{"compound": "cubic diamond (C)", "system": "Al–B defect pair (Al_C–B_C), charge +1, spin 1/2, about Cs symmetry, nucleus: C with 3 C at 1.50 to 1.52 Å and 1 Al at 1.80 Å, 2.88 Å from the atom with the most spin, mean of 2 alike", "method": "PBEsol on HSE06 geometries", "remark": "probably depends on the cell's size", "A_iso(¹³C) [MHz]": 3.06, "¹³C anisotropic hyperfine parameter b (A∥ = a + 2b) [MHz]": 5.37, "spin-up minus spin-down electron count in the atom's Voronoi cell [electrons]": 0.042}